With r²SCAN+rVV10, we obtain for an inhibitor layer of 3-hexyne (bound by hexyne → C6H9* + ½ H2) on bare tungsten(110) (supercell area 1.48 nm², surface density 0.7 molecules per nm²) an average C-W distance in the surface bonds of 2.25 angstrom, a mean charge of a molecule's largest adsorbed fragment from Bader analysis of -1.40 e and a change in cell dipole moment relative to the uninhibited surface, positive with the positive end outward of 0.42 e Å.